First-principles data

Formula, System, Theory, Remark, Initial-state zinc 1s core-electron binding energy minus its mean value in the film without defects [eV], "Initial-state contribution to the Zn 1s binding energy shift, referenced to the same atom with no defect present [eV]"
amorphous InGaZnO4 of low density (5.24 g/cm³), "Zn atom (with a share of the trapped electrons; neighbours O at 1.95, 1.99 and 2.03 Å; nearest metal Ga at 2.47 Å; 1.5 Å from the defect) at an O vacancy holding one H (charge -1; as H on metal; the missing O was bonded to 2 Ga and 1 Zn; nearest metals Zn at 1.5 Å, Ga at 1.7 Å, Ga at 2.1 Å, In at 3.3 Å and In at 3.8 Å)", r2SCAN, "not checked against measurements; a learned potential made the glass; metals trap two of the electrons, and in HSE06 such forms are almost never as stable as charge +1; without the cell's charged background, about 0.2 eV higher per unit of positive charge; with the core hole its sign may differ", 0.18, 0.36
amorphous In-Ga-Zn oxide (In:Ga:Zn = 1:1:2), "Zn atom (bonded to 4 O; 3.19 Å from the defect) at an O vacancy holding two H (charge 0; as two H on metals; the missing O was bonded to 2 In and 2 Zn; nearest metals Zn at 1.8 Å, In at 2.2 Å, In at 2.4 Å, Zn at 3.0 Å and Ga at 3.4 Å)", r2SCAN, not checked against measurements; a learned potential made the glass; with the core hole its sign may differ, -0.39, -0.05
amorphous In-Ga-Zn-O (In:Ga:Zn = 1:3:6), "Zn atom (bonded to 4 O; 3.79 Å from the defect) at an O vacancy (charge 0; the missing O was bonded to 1 Ga and 3 Zn; nearest metals Zn at 1.4 Å, Zn at 1.6 Å, Zn at 2.0 Å, Ga at 2.5 Å and Zn at 2.9 Å)", r2SCAN, not checked against measurements; a learned potential made the glass; with the core hole its sign may differ, 0.14, -0.02
amorphous In-Ga-Zn-O (In:Ga:Zn = 2:1:3), "Zn atom (bonded to 3 O; to 4 O without the defect; 1.68 Å from the defect) at an O vacancy (charge 0; the missing O was bonded to 2 In and 1 Zn; nearest metals Zn at 1.7 Å, In at 1.9 Å, In at 2.1 Å, In at 3.3 Å and Zn at 3.5 Å)", r2SCAN, not checked against measurements; a learned potential made the glass; it may ionize in a larger cell; with the core hole its sign may differ, 0.76, 0.84
amorphous InZnO_x (In/Zn = 1/1), "Zn atom (bonded to 4 O; 3.58 Å from the defect) at interstitial H (charge -1; as a hydroxyl; nearest metals Zn at 2.5 Å, Zn at 2.5 Å, Zn at 2.6 Å, In at 2.6 Å and In at 2.6 Å)", r2SCAN, "not checked against measurements; a learned potential made the glass; metals trap two of the electrons, and in HSE06 such forms are almost never as stable as charge +1; without the cell's charged background, about 0.2 eV higher per unit of positive charge; with the core hole its sign may differ", -0.06, 0.04
amorphous InZnO_x (In/Zn = 1/2), "Zn atom (bonded to 4 O; 2.57 Å from the defect) at interstitial H (charge +1; as a hydroxyl; nearest metals Zn at 2.4 Å, Zn at 2.6 Å, Zn at 2.6 Å, In at 2.7 Å and Zn at 2.8 Å)", r2SCAN, "not checked against measurements; a learned potential made the glass; without the cell's charged background, about 0.2 eV higher per unit of positive charge; with the core hole its sign may differ", 0.19, 0.16
amorphous In-Ga-Zn-O (In:Ga:Zn = 5:1:3), "Zn atom (bonded to 4 O; 3.51 Å from the defect) at an O vacancy (charge +2; the missing O was bonded to 2 In, 1 Ga and 1 Zn; nearest metals In at 2.3 Å, In at 2.3 Å, Zn at 2.5 Å, Ga at 2.9 Å and In at 3.3 Å)", r2SCAN, "not checked against measurements; a learned potential made the glass; the structure isn't a minimum in HSE06; includes a lasting rearrangement of the glass; without the cell's charged background, about 0.2 eV higher per unit of positive charge; with the core hole its sign may differ", 0.13, 0.10
amorphous In-Ga-Zn-O (In:Ga:Zn = 2:3:1), "Zn atom (bonded to 4 O; 2.24 Å from the defect) at an O vacancy holding one H (charge +1; as H on metal; the missing O was bonded to 1 In, 2 Ga and 1 Zn; nearest metals Ga at 2.0 Å, Ga at 2.2 Å, Zn at 2.2 Å, In at 2.6 Å and Ga at 2.9 Å)", r2SCAN, "not checked against measurements; a learned potential made the glass; includes a lasting rearrangement of the glass; without the cell's charged background, about 0.2 eV higher per unit of positive charge; with the core hole its sign may differ", 0.69, 0.29
amorphous In-Ga-Zn-O (In:Ga:Zn = 5:1:6), "Zn atom (bonded to 6 O; to 5 O without the defect; 4.00 Å from the defect) at an O vacancy (charge +2; the missing O was bonded to 2 In and 2 Zn; nearest metals Zn at 1.9 Å, In at 2.2 Å, In at 2.3 Å, Zn at 2.6 Å and Ga at 3.2 Å)", r2SCAN, "not checked against measurements; a learned potential made the glass; without the cell's charged background, about 0.2 eV higher per unit of positive charge; with the core hole its sign may differ", -0.29, -0.10
amorphous Ga-Zn oxide (Ga:Zn = 1:2), "Zn atom (bonded to 4 O; 3.69 Å from the defect) at an O vacancy (charge 0; the missing O was bonded to 4 Zn; nearest metals Zn at 1.5 Å, Zn at 1.5 Å, Zn at 1.8 Å, Ga at 2.9 Å and Zn at 3.0 Å)", r2SCAN, not checked against measurements; a learned potential made the glass; with the core hole its sign may differ, 0.46, -0.27
amorphous In-Ga-Zn-O (In:Ga:Zn = 10:1:1), "Zn atom (bonded to 4 O; to 5 O without the defect; 2.56 Å from the defect) at an O vacancy holding two H (charge +2; as one H on metal and a hydroxyl; the missing O was bonded to 3 In and 1 Zn; nearest metals In at 1.9 Å, In at 2.3 Å, Zn at 2.6 Å, In at 2.8 Å and In at 3.4 Å)", r2SCAN, "not checked against measurements; a learned potential made the glass; without the cell's charged background, about 0.2 eV higher per unit of positive charge; with the core hole its sign may differ", 0.59, 0.62
amorphous In-Ga-Zn-O (In:Ga:Zn = 2:1:2), "Zn atom (bonded to 4 O; 3.07 Å from the defect) at an O vacancy holding one H (charge -1; as H on metal; the missing O was bonded to 2 In, 1 Ga and 1 Zn; nearest metals Zn at 1.9 Å, In at 2.0 Å, In at 2.5 Å, Ga at 2.6 Å and Zn at 3.2 Å)", r2SCAN, "not checked against measurements; a learned potential made the glass; metals trap two of the electrons, and in HSE06 such forms are almost never as stable as charge +1; without the cell's charged background, about 0.2 eV higher per unit of positive charge; with the core hole its sign may differ", 0.10, 0.20
amorphous InZnO_x (In/Zn = 1/3), "Zn atom (bonded to 5 O; 3.73 Å from the defect) at interstitial H (charge -1; as H on metal; nearest metals Zn at 1.7 Å, Zn at 1.7 Å, Zn at 2.6 Å, Zn at 2.6 Å and Zn at 2.7 Å)", r2SCAN, "not checked against measurements; a learned potential made the glass; usually not the lowest form at this charge; without the cell's charged background, about 0.2 eV higher per unit of positive charge; with the core hole its sign may differ", -0.13, 0.02
amorphous In-Ga-Zn-O (In:Ga:Zn = 1:2:1), "Zn atom (bonded to 5 O; 2.50 Å from the defect) at interstitial H (charge +1; as a hydroxyl; nearest metals Zn at 2.4 Å, Zn at 2.5 Å, Zn at 2.7 Å, Ga at 3.1 Å and Ga at 3.1 Å)", r2SCAN, "not checked against measurements; a learned potential made the glass; without the cell's charged background, about 0.2 eV higher per unit of positive charge; with the core hole its sign may differ", -0.11, 0.01
amorphous In-Ga-Zn-O (In:Ga:Zn = 3:1:2), "Zn atom (bonded to 4 O; 3.98 Å from the defect) at an O vacancy (charge 0; the missing O was bonded to 2 In and 1 Ga; nearest metals In at 1.7 Å, In at 1.9 Å, Ga at 2.3 Å, In at 3.3 Å and In at 3.7 Å)", r2SCAN, not checked against measurements; a learned potential made the glass; it may ionize in a larger cell; with the core hole its sign may differ, -0.17, -0.11
amorphous In-Ga-Zn-O (In:Ga:Zn = 2:1:1), "Zn atom (bonded to 4 O; to 5 O without the defect; 3.87 Å from the defect) at an O vacancy (charge 0; the missing O was bonded to 1 In, 1 Ga and 1 Zn; nearest metals Zn at 1.5 Å, Ga at 1.7 Å, In at 2.1 Å, Ga at 2.9 Å and Zn at 3.5 Å)", r2SCAN, not checked against measurements; a learned potential made the glass; with the core hole its sign may differ, 0.10, 0.08